| compound | symmetry | case | theory | remark | result |
|---|---|---|---|---|---|
| the gas-phase ion-pair formation e⁻ + Rh(CO)2(NO) → Rh(CO)(NO)⁻ + CO⁺ + e⁻ | - | - | ωB97M-V//ωB97X-D3(BJ) | not checked against measurements; spin-contaminated | reaction threshold energy from thermochemistry at 0 K 14.12 eV |
| α-cristobalite SiO2(101) with 4.9 Cl per nm² | - | etch step (*O)3SiCl + HF(g) + HF(g) → (*O)3SiF + HCl(g) + HF(g) (HF replacing Cl, with a second HF as the proton's relay), 1.63 nm² cell | HSE06-D3(BJ)//r2SCAN+rVV10 | - | computed E_gap (thin slab, incl. surface states, before reaction) 7.76 eV; highest occupied orbital energy of the initial slab on the absolute vacuum scale -9.28 eV; vacuum-referenced lowest unoccupied eigenvalue of the slab prior to the step -1.51 eV; computed gap between the highest occupied and lowest unoccupied levels of the thin slab at the TS, including surface states 7.53 eV; computed thin-slab E_gap incl. surface states after reaction and desorption of any volatile product 7.75 eV; vacuum-referenced energy of the slab's highest occupied state after reaction and desorption of any volatile product -9.32 eV |
| NH₂/NH-terminated β-Si₃N₄(0001) with 6.0 NH₂ nm⁻² and 6.0 NH nm⁻² | - | N atom (in C10H24MoN3; bonded to C and Mo; one of 2 alike) of the adsorbed product of the step N-H* + Mo(NtBu)2(NMe2)2 → N-Mo(NtBu)2(NMe2)* + HNMe2, surface coverage 0.67 nm⁻² | HSE06 ΔSCF on r2SCAN+rVV10 geometries | not checked against measurements; the product may have lower forms | core-level N 1s binding-energy shift (relative to N bonded to C and Mo in gaseous Mo(NtBu)2(NMe2)2) -0.79 eV |
| gaseous Mo(allyl)3 | - | name: tris(allyl)molybdenum | ωB97M-V//ωB97X-D3(BJ) | a ground state's spin is unsure | energy change of the cation on relaxation from the neutral geometry -0.58 eV |
| clean surface of InGaZnO₄ in the amorphous phase | - | surface Zn atom (bonded to 3 O, and to C of the adsorbate; 0.9 Å below the adsorbate-free surface's top heavy atom) beside intact adsorbed GaEt3, surface coverage 0.86 nm⁻² | PBEsol ΔSCF on r2SCAN+rVV10 geometries | its lab check passed, but had no case like this; one small patch, and a learned potential made the glass; partly dissociated, with a bond stretched by over 18%; its calibration, in a metal, may not carry over; at best metastable, as a reacted form is lower | EB(Zn 2p3/2) (adsorbate-free surface E_vac = 0, calibrated to one experimental line) 1027.51 eV |
| initially unpassivated molybdenum (100) surface with chlorine adsorbed to an areal density of 10.1 atoms/nm² | - | surface area of 0.79 nm² per cell | rev-vdW-DF2//r2SCAN+rVV10 | r2SCAN+rVV10 missed its lab check on level shifts; r2SCAN+rVV10's magnetism here may be an artefact | electronic work function 5.29 eV; Δφ vs. the unmodified surface 0.93 eV |
| ordered Hf₀.₅Zr₀.₅O₂ | No. 7 | C_O-Al_Zr pair, chemically ordered alloy, most stable configuration at every charge state | hybrid DFT (HSE06) | not checked against measurements | Ω_rel at q = 0 4.1 Å³ |
| silicon | - | Te_Si, charge state +1, 1 unpaired electron | DFT (r2SCAN) | sensitive to a small gap between the defect's levels | Te–Si stretching force constant for the nearest Si atom 4.6 eV/Å²; Te–Si stretching force constant for the 2nd to 4th nearest Si atoms 3.2 eV/Å² |
| gaseous Si(nBu)Cl3⁻ | - | doublet, anion of: butyltrichlorosilane | ωB97X-D3(BJ) | - | lowest Hirshfeld spin population (Nα − Nβ) on one Cl atom 0.05; highest Hirshfeld-partitioned spin population at a single Cl center 0.17 |
| otherwise H-covered diamond(001)-2×1 | - | reaction H(g) + CH3* → CH2* + H2(g) (abstraction by a radical) at a surface C atom, H* on an C next to the site, 1.01 nm² cell | RPBE//r2SCAN+rVV10 | r2SCAN+rVV10 missed its lab check on barriers | ΔE‡ (from the adsorbed state) 0.18 eV; transition state energy with respect to the isolated reactants 0.26 eV; reverse barrier from the adsorbed products 0.60 eV; overall energy barrier including desorption (largest rise from any state to a later one) 0.26 eV |
| amorphous Al₂O₃ film surface with an areal OH density of 7.2/nm² | - | reaction O-H* + Hf(MeCp)2Me(OMe) → O-Hf(MeCp)2Me* + MeOH (Hf(MeCp)2Me(OMe) = methoxo(methyl)bis(methylcyclopentadienyl)hafnium), A = 2.22 nm² per cell | HSE06-D3(BJ)//r2SCAN+rVV10 | r2SCAN+rVV10 missed its lab check on barriers; a lower path may exist; one patch of a glass that a learned potential made; the slab has a lower form | TS energy relative to separated reactants -0.82 eV |
| gallium(III) nitride | - | V_Ga-Mn_Ga pair, spin magnetic moments of 2 and 3 μB in charge states -1 and -2, respectively | hybrid DFT (HSE06) | the spin is unsure; may be a broken-symmetry spin state; such values missed their lab check | structural relaxation energy of the q = -1 state from the atomic positions of the q = -2 state 0.54 eV; S (q = -1, from the q = -2 geometry) 13; effective vibrational energy ħΩ of the charge -1 state along the -1/-2 configuration coordinate 36 meV; structural relaxation energy of the q = -2 state from the atomic positions of the q = -1 state 0.65 eV; S (q = -2, from the q = -1 geometry) 14; effective vibrational energy ħΩ of the charge -2 state along the -1/-2 configuration coordinate 39 meV |
| transition-state structure for the Si(CH₃)₃(OSiF(OSiH₃)₂) + CH₃OH channel of the gas-phase Si(CH₃)₃(OCH₃) + SiF(OH)(OSiH₃)₂ reaction | - | singlet path; second reactant: a molecular model of a silanol beside a fluoride; surface modeled: silica | ωB97X-D3(BJ) | - | distance between the H and O atoms of the bond being made 1.03 Å; BO_Mayer(H–O) of the forming bond 0.75 |
| perovskite SrTiO3 | - | (110) film clamped to the lattice of SrNbO3, space group Cc, pseudocubic axes a ≤ b, single domain at 0 K and fixed strain | DFT (PBEsol) | the same calculation in r2SCAN+rVV10 missed its lab check; the cell is polar, so this may be a frozen ferroelectric's response; omits the quantum motion that keeps real SrTiO3 non-polar | out-of-plane εr between E = −1 and +1 MV/cm 78.9; induced polarization along the film normal at E = 1 MV/cm 6.89 μC cm⁻²; dielectric energy storage density under a field of 1 MV/cm perpendicular to the film 3.59 J/cm³ |
| polar orthorhombic (Pca21) HfO2 with Sc on 6.25% of the cation sites, compensating vacancies on 1.56% of the O sites and uncompensated vacancies on 3.12% of the O sites | - | stress-free, one quasi-random Hf30Sc2O61 cell | r2SCAN+rVV10 | not checked against measurements | average low-frequency dielectric constant at constant strain 21.1; average ion-clamped dielectric constant ε∞ 5.07; static relative permittivity εr along the long axis a at constant strain 18.9; ε22^S (static) 22.3; static dielectric constant along the polar c axis at fixed strain 22.3 |
| monoclinic hafnia | - | Hᵢ-Zr_Hf pair, spin magnetic moments of 0 and 1 μB in charge states +1 and 0, respectively | DFT (r2SCAN) | one charge is never the lowest (negative U); the host also self-traps holes; such energies were too low in their lab check | vertical emission energy for radiative capture of a hole by the defect in charge state 0 3.46 eV |